HSE gives the aluminum-titanium pair (Al_Hf–Ti_Hf) in ferroelectric orthorhombic hafnium dioxide (lowest-energy configuration for each charge state) (remark: not checked against measurements) a change in defect formation energy at -1.5% volumetric strain under hydrostatic deformation, charge state -1, Fermi level at the VBM of -110 meV, a change in defect formation energy at +1.5% volumetric strain under hydrostatic deformation, charge state -1, Fermi level at the VBM of 70 meV, a formation enthalpy change of the defect in charge state -1 with -2% equibiaxial strain in the (001) plane, Fermi energy at the valence-band edge of -344 meV, a formation enthalpy change of the defect in charge state -1 with +2% equibiaxial strain in the (001) plane, Fermi energy at the valence-band edge of 16 meV, a formation energy relative to the unstrained crystal at -1% strain under [100] uniaxial stress, charge -1, Fermi energy at the valence band edge of 19 meV and a formation energy relative to the unstrained crystal at +1% strain under [100] uniaxial stress, charge -1, Fermi energy at the valence band edge of -55 meV. HSE predicts that the magnesium-sodium pair (Mg_Si–Na_i) in low quartz (silicon dioxide) (lowest-energy configuration for each charge state) (remark: the supercell may bias an open shell's anisotropy; depends on the cell's size; not checked against measurements) has a formation energy change ΔE_form of the defect in charge state 0 for a -1.5% hydrostatic change in cell volume of 113 meV, a formation energy change ΔE_form of the defect in charge state 0 for a +1.5% hydrostatic change in cell volume of -109 meV, a change in defect formation energy at -2% biaxial strain in the (001) plane for charge state 0 of 335 meV, a change in defect formation energy at +2% biaxial strain in the (001) plane for charge state 0 of -323 meV, a change in defect formation energy at -1% strain under uniaxial stress along [100] for charge state 0, most favorable orientation of 40 meV and a change in defect formation energy at +1% strain under uniaxial stress along [100] for charge state 0, most favorable orientation of -137 meV. HSE gives the calcium-hydrogen pair (Ca_Ga–H_i) in gallium(III) nitride (lowest-energy configuration for each charge state) (remark: not checked against measurements) a formation energy change ΔE_form of the defect in charge state 0 for a -1.5% hydrostatic change in cell volume of 244 meV, a formation energy change ΔE_form of the defect in charge state 0 for a +1.5% hydrostatic change in cell volume of -240 meV, a change in defect formation energy at -2% biaxial strain in the (001) plane for charge state 0 of 534 meV, a change in defect formation energy at +2% biaxial strain in the (001) plane for charge state 0 of -558 meV, a change in defect formation energy at -1% strain under uniaxial stress along [100] for charge state 0, most favorable orientation of 87 meV and a change in defect formation energy at +1% strain under uniaxial stress along [100] for charge state 0, most favorable orientation of -104 meV. HSE predicts that Ge on Y's site next to Hf on Y's site in cubic Y2O3 in Ia-3 (in its lowest form at each charge) (remark: not checked against measurements) has a change in defect formation energy at -1.5% volumetric strain under hydrostatic deformation, charge state -2, Fermi level at the VBM of 64 meV, a change in defect formation energy at +1.5% volumetric strain under hydrostatic deformation, charge state -2, Fermi level at the VBM of -74 meV, a change in defect formation energy at -2% biaxial strain in the (001) plane, most favorable orientation, charge state -2, Fermi level at the VBM of -80 meV, a change in defect formation energy at +2% biaxial strain in the (001) plane, most favorable orientation, charge state -2, Fermi level at the VBM of -357 meV, a strain-induced shift in formation energy for the lowest-energy defect orientation, uniaxial stress along [110], -1% strain, q = -2, E_F = E_VBM of -63 meV and a strain-induced shift in formation energy for the lowest-energy defect orientation, uniaxial stress along [110], +1% strain, q = -2, E_F = E_VBM of -74 meV. HSE predicts that the beryllium-silicon pair (Be_Al–Si_Al) in aluminum arsenide (lowest-energy configuration for each charge state) (remark: not checked against measurements) has a formation energy change ΔE_form of the defect in charge state 0 for a -1.5% hydrostatic change in cell volume of -118 meV, a formation energy change ΔE_form of the defect in charge state 0 for a +1.5% hydrostatic change in cell volume of 112 meV, a formation energy shift for q = 0 under -2% in-plane biaxial strain on (001), energetically preferred orientation of -167 meV, a formation energy shift for q = 0 under +2% in-plane biaxial strain on (001), energetically preferred orientation of 156 meV, a change in defect formation energy at -1% strain under uniaxial stress along [110] for charge state 0, most favorable orientation of -41 meV and a change in defect formation energy at +1% strain under uniaxial stress along [110] for charge state 0, most favorable orientation of 38 meV. HSE gives the fluorine-hafnium pair (F_O–Hf_La) in A-lanthanum(III) oxide (lowest-energy configuration for each charge state) (remark: the supercell may bias an open shell's anisotropy; unreliable, as a carrier is only weakly bound; not checked against measurements) a change in defect formation energy at -1.5% volumetric strain under hydrostatic deformation, charge state +1, Fermi level at the VBM of -20 meV, a change in defect formation energy at +1.5% volumetric strain under hydrostatic deformation, charge state +1, Fermi level at the VBM of 1 meV, a formation enthalpy change of the defect in charge state +1 with -2% equibiaxial strain in the (001) plane, Fermi energy at the valence-band edge of -48 meV, a formation enthalpy change of the defect in charge state +1 with +2% equibiaxial strain in the (001) plane, Fermi energy at the valence-band edge of 96 meV, a strain-induced shift in formation energy for the lowest-energy defect orientation, uniaxial stress along [100], -1% strain, q = +1, E_F = E_VBM of -9 meV and a strain-induced shift in formation energy for the lowest-energy defect orientation, uniaxial stress along [100], +1% strain, q = +1, E_F = E_VBM of -37 meV. HSE gives N on Se's site in zinc-blende ZnSe in F-43m (in its lowest form at each charge) (remark: not checked against measurements) a change in defect formation energy at -1.5% volumetric strain under hydrostatic deformation, charge state -1, Fermi level at the VBM of -179 meV, a change in defect formation energy at +1.5% volumetric strain under hydrostatic deformation, charge state -1, Fermi level at the VBM of 170 meV, a formation enthalpy change of the defect in charge state -1 with -2% equibiaxial strain in the (001) plane, Fermi energy at the valence-band edge of -263 meV, a formation enthalpy change of the defect in charge state -1 with +2% equibiaxial strain in the (001) plane, Fermi energy at the valence-band edge of 94 meV, a formation energy relative to the unstrained crystal at -1% strain under [110] uniaxial stress, charge -1, Fermi energy at the valence band edge of -95 meV and a formation energy relative to the unstrained crystal at +1% strain under [110] uniaxial stress, charge -1, Fermi energy at the valence band edge of 23 meV. HSE gives N on O's site next to Y on Zr's site in ZrSiO4 in I41/amd (in its lowest form at each charge) (remark: the pair may not be bound; not checked against measurements) a change in defect formation energy at -1.5% volumetric strain under hydrostatic deformation, charge state -2, Fermi level at the VBM of 268 meV, a change in defect formation energy at +1.5% volumetric strain under hydrostatic deformation, charge state -2, Fermi level at the VBM of -270 meV, a formation enthalpy change of the defect in charge state -2 with -2% equibiaxial strain in the (001) plane, Fermi energy at the valence-band edge of 410 meV, a formation enthalpy change of the defect in charge state -2 with +2% equibiaxial strain in the (001) plane, Fermi energy at the valence-band edge of -395 meV, a strain-induced shift in formation energy for the lowest-energy defect orientation, uniaxial stress along [100], -1% strain, q = -2, E_F = E_VBM of 91 meV and a strain-induced shift in formation energy for the lowest-energy defect orientation, uniaxial stress along [100], +1% strain, q = -2, E_F = E_VBM of -100 meV. HSE gives the silicon-silicon pair (Si_As–Si_B) in cubic boron arsenide in F-43m (lowest-energy configuration for each charge state) (remark: not checked against measurements) a formation energy change ΔE_form of the defect in charge state 0 for a -1.5% hydrostatic change in cell volume of 159 meV, a formation energy change ΔE_form of the defect in charge state 0 for a +1.5% hydrostatic change in cell volume of -154 meV, a formation energy shift for q = 0 under -2% in-plane biaxial strain on (001), energetically preferred orientation of 323 meV, a formation energy shift for q = 0 under +2% in-plane biaxial strain on (001), energetically preferred orientation of -313 meV, a change in defect formation energy at -1% strain under uniaxial stress along [110] for charge state 0, most favorable orientation of 75 meV and a change in defect formation energy at +1% strain under uniaxial stress along [110] for charge state 0, most favorable orientation of -81 meV. HSE gives the zinc-vacancy pair (Zn_Al–V_Al) in aluminum nitride (lowest-energy configuration for each charge state) (remark: the spin is unsure; not checked against measurements) a change in defect formation energy at -1.5% volumetric strain under hydrostatic deformation, charge state -1, Fermi level at the VBM of 151 meV, a change in defect formation energy at +1.5% volumetric strain under hydrostatic deformation, charge state -1, Fermi level at the VBM of -168 meV, a formation enthalpy change of the defect in charge state -1 with -2% equibiaxial strain in the (001) plane, Fermi energy at the valence-band edge of 422 meV, a formation enthalpy change of the defect in charge state -1 with +2% equibiaxial strain in the (001) plane, Fermi energy at the valence-band edge of -572 meV, a strain-induced shift in formation energy for the lowest-energy defect orientation, uniaxial stress along [100], -1% strain, q = -1, E_F = E_VBM of 84 meV and a strain-induced shift in formation energy for the lowest-energy defect orientation, uniaxial stress along [100], +1% strain, q = -1, E_F = E_VBM of -104 meV. HSE predicts that a rhenium substitutional on aluminum (Re_Al) in corundum (aluminium oxide) (lowest-energy configuration for each charge state) (remark: the supercell may bias an open shell's anisotropy; not checked against measurements) has a change in defect formation energy at -1.5% volumetric strain under hydrostatic deformation, charge state -1, Fermi level at the VBM of 248 meV, a change in defect formation energy at +1.5% volumetric strain under hydrostatic deformation, charge state -1, Fermi level at the VBM of -240 meV, a formation enthalpy change of the defect in charge state -1 with -2% equibiaxial strain in the (001) plane, Fermi energy at the valence-band edge of 385 meV, a formation enthalpy change of the defect in charge state -1 with +2% equibiaxial strain in the (001) plane, Fermi energy at the valence-band edge of -737 meV, a strain-induced shift in formation energy for the lowest-energy defect orientation, uniaxial stress along [100], -1% strain, q = -1, E_F = E_VBM of 67 meV and a strain-induced shift in formation energy for the lowest-energy defect orientation, uniaxial stress along [100], +1% strain, q = -1, E_F = E_VBM of -127 meV. HSE gives the tungsten-yttrium pair (W_Hf–Y_Zr) in HZO in Pc (ordered alloy, ground-state structure in each charge state) (remark: the supercell may bias an open shell's anisotropy; not checked against measurements) a formation energy change ΔE_form of the defect in charge state 0 for a -1.5% hydrostatic change in cell volume of 44 meV, a formation energy change ΔE_form of the defect in charge state 0 for a +1.5% hydrostatic change in cell volume of -48 meV, a change in defect formation energy at -2% biaxial strain in the (001) plane for charge state 0 of 50 meV, a change in defect formation energy at -1% strain under uniaxial stress along [100], charge state 0 of 1 meV and a change in defect formation energy at +1% strain under uniaxial stress along [100], charge state 0 of -6 meV.